Computed values

Task: estimate the r2SCAN meta-GGA result for PbCoF4 (I4/mcm, #140).
Answer: magnetization M 0.50 μB per atom

Q: What does mBJ give for manganous iodide (C2/m, #12) (uniaxially strained by +3.6% along [010])?
A: The magnetization M is 0.00 μB per atom.